Simulation summary

| Crystal | Method | Remark | Largest interstitial site radius, taken to the nearest atomic centre rather than the atom's surface [Å] |
|---|---|---|---|
| Σ27 (115)[1-10] symmetric tilt grain boundary in bcc Ta | r2SCAN | may depend on the cell's size | 2.15 |